{"formula": "HfTi2Ru3", "sg": "P4/mmm", "xc": "r2SCAN", "interband contribution to ε_2 at 0.5 eV": 15, "interband contribution to ε_2 at 0.75 eV": 22, "interband contribution to ε_2 at 1 eV": 20, "interband contribution to ε_2 at 1.25 eV": 18, "interband contribution to ε_2 at 1.5 eV": 19, "interband contribution to ε_2 at 2 eV": 35}
{"formula": "rhombohedral calcium titanate", "sg": "R-3", "xc": "r2SCAN", "B_0 [GPa]": 151, "measured": "CaTiO3 (Pnma): bulk modulus = 176 GPa"}